Simulation summary

| Formula | Functional | Remark | Nearest-neighbour C_ads–Ti_surf distance [Å] | Nearest-neighbour C_ads–Si_surf distance [Å] | max. C-C bond length (adsorbate) [Å] | Longest C–H bond in the adsorbed species [Å] |
|---|---|---|---|---|---|---|
| CH3CHC on Si/Ti-terminated Ti5Si3(0001) | rev-vdW-DF2 | the program warned about an electronic state | 2.00 | 2.03 | 1.50 | 1.13 |